First-principles data

Compound & Symmetry & Functional & Remark & Result \\
\hline
Sc$_3$Ga$_5$O$_{12}$ & Pm & an optimally tuned hybrid (PBE-based) & - & tuned share of exact exchange at short range 26.7 %; spread of the Wannier function that it's tuned on 0.99 Å² \\
YOBr$_3$ & P2$_1$ & r2SCAN+rVV10 with independent particles and HSE06's gap, at long wavelengths & - & long-wave birefringence by independent particles 0.683; long-wave refractive index by independent particles 2.17 \\
ZnS$_2$O$_4$ & C2/c & hybrid DFT (HSE06) & - & calculated band gap 2.85 eV \\
Pb$_5$Po$_3$Se$_2$ & R-3m & r2SCAN+rVV10 & without LO-TO splitting & highest zone-center phonon 137 cm⁻¹ \\